| Crystal | Space group | Functional | Mean distance from Se to its 2 nearest neighbours [Å] |
|---|---|---|---|
| orthorhombic Tl₂Ga₂Te₃Se | Fmm2 | DFT (PBEsol) | 2.445 |